Computed values

Crystal	Case	Functional	Remark	Estimated residual outward kinetic energy of SMoO6 after escape, for a recoil energy of 3.316 eV [eV]
oxygen-modified monolayer MoS2 with 5.7 O per nm²	recoil ejection of SO2 from the surface, kick along the outward normal to the group SO2 as a whole, which has 2 S-O and 1 S-Mo bonds to the surface and whose S lies 1.18 Å below the highest atom, 1.40 nm² cell at 0 K	r2SCAN molecular dynamics	not checked against measurements; may be off, as the trajectory didn't conserve energy well	0.55